Calculated properties

At the r²SCAN+U level, CuBe3CoO5 (P63mc, hexagonal) shows a shear modulus μ of 113 GPa and an elastic modulus of 289 GPa.

According to r²SCAN, BaCa3Mg8N8 (P-3m1, trigonal) has a volume of 13.8 A^3/atom.

At the r²SCAN+U+rVV10 level, K2Ni7O14 (R-3, rhombohedral) shows a shear modulus μ of 35 GPa and an elastic modulus of 90 GPa.

According to r²SCAN, mazorite (barium phosphate) has a bulk modulus of 80 GPa.

At the r²SCAN+rVV10 level, PbGd4Se3 (R-3m, rhombohedral) shows a net magnetization of 0.00 Bohr magnetons per atom.

At the r²SCAN level, In2Hf4N3 (R-3m) shows a volume of 15.4 A^3/atom.

According to GW (G₀W₀@r²SCAN), LiDyOF2 (Cmcm) (remark: 4f levels left out) has a computed band-gap energy of 7.82 eV.

According to r²SCAN+U, CuVO4 (C2/c) has an E_f of -1.53 eV per atom.